According to HSE03, a Ga_Si center in AuCa5Si2 (Fmmm) (1-in-8 replacement) has a near-Fermi-level density of states (DOS, window half-width ≈ 0.4 eV) of 0.504 states/eV per atom.

At the HISS level, a V_Hf[0] center in Hf3N8TaZr3 (R-3m) (cell size N_atoms = 30) shows a near-Fermi-level density of states (DOS, window half-width ≈ 0.4 eV) of 0.166 states/eV per atom.

According to WC, a neutral O interstitial in ScPtIn2 (C2/m) (32-atom cell) has a near-Fermi-level density of states (DOS, window half-width ≈ 0.4 eV) of 0.459 states/eV per atom.

According to DFT-r2SCAN, a Cd_Zn center in Ca2SrZn2 (P4/mbm) (1-in-12 replacement) has a near-Fermi-level density of states (DOS, window half-width ≈ 0.4 eV) of 0.727 states/eV per atom.

At the DFT-r2SCAN level, a Nb_V[0] center (site 1 of 4) in Nb3V8Zr (P3m1) (cell size N_atoms = 36) shows a near-Fermi-level density of states (DOS, window half-width ≈ 0.4 eV) of 1.128 states/eV per atom.

According to r2SCAN+SOC, a Si_Al center in AlCu2GaSc4 (R-3m) (1-in-4 replacement) has a near-Fermi-level density of states (DOS, window half-width ≈ 0.4 eV) of 0.620 states/eV per atom.

At the DFT (LDA) level, a Zn_Ga center in CGaTa2 (R3m) (25% Zn doping) shows a near-Fermi-level density of states (DOS, window half-width ≈ 0.4 eV) of 0.319 states/eV per atom.

At the DFT-PBEsol level, GeHf5Sn2Ti (Amm2) shows a near-Fermi-level density of states (DOS, window half-width ≈ 0.4 eV) of 0.521 states/eV per atom.